| formula | system | theory | remark | result |
|---|---|---|---|---|
| Al(111) (clean surface) | C atom (bonded to H, 2 C and Hf; one of 5 alike) of intact adsorbed HfCp(NMe2)3, adsorbed at a surface density of 0.91 × 10¹⁴ per cm² | RPBE ΔSCF on r²SCAN+rVV10 geometries | not checked against measurements; the hole is probably overscreened in this small cell; a charge-transfer final state, so the main line may lie higher | core-level C 1s binding-energy shift (relative to C bonded to H, 2 C and Hf in gaseous HfCp(NMe2)3, after adding the adsorbate-free surface's work function) -0.22 eV |
| bare Mo(110) | C atom (bonded to 3 C and Hf; one of 2 alike) of intact adsorbed Hf(MeCp)2Me(OMe), coverage 0.65 per nm² | r²SCAN ΔSCF on r²SCAN+rVV10 geometries | not checked against measurements; partly dissociated, with a bond stretched by over 18%; at best metastable, as a reacted form is lower | core-level C 1s binding-energy shift (relative to C bonded to 3 C and Hf in gaseous Hf(MeCp)2Me(OMe), after adding the adsorbate-free surface's work function) -0.30 eV; initial-state part of the C 1s shift (relative to C bonded to 3 C and Hf in gaseous Hf(MeCp)2Me(OMe), after adding the adsorbate-free surface's work function) 1.72 eV; final-state (screening) part of the C 1s shift (relative to C bonded to 3 C and Hf in gaseous Hf(MeCp)2Me(OMe), after adding the adsorbate-free surface's work function) -2.02 eV |
| amorphous SiO2 with 4.1 OH groups/nm² | C atom (in a molecule with no bond to the surface; bonded to 3 H and Si; one of 2 alike) of intact adsorbed SiMe2Cl2, adsorbed at a surface density of 0.69 × 10¹⁴ per cm² | PBEsol ΔSCF on r²SCAN+rVV10 geometries | not checked against measurements; one small patch, and a learned potential made the glass; the surface is metastable, as it has a lower form | core-level C 1s binding-energy shift (relative to C bonded to 3 H and Si in gaseous SiMe2Cl2) -0.63 eV |
| hydroxylated α-Al2O3(0001) surface with 15.3 bridging OH groups per nm² | C atom (bonded to H, O and 2 C; C-O 1.41 Å, C-C 1.52 Å) of intact adsorbed Ti(OiPr)4, adsorbed at a surface density of 0.73 × 10¹⁴ per cm² | PBEsol ΔSCF on r²SCAN+rVV10 geometries | not checked against measurements | core-level C 1s binding-energy shift (relative to C bonded to H, O and 2 C in gaseous Ti(OiPr)4) -0.17 eV |